[r2SCAN+D4] trigonal PtSeS in P3m1: step in the vacuum level across a free layer = 0.75 eV
[vdW-DF-cx] tellurobismuthite (Bi₂Te₃): step in the vacuum level across a free layer = 0.00 eV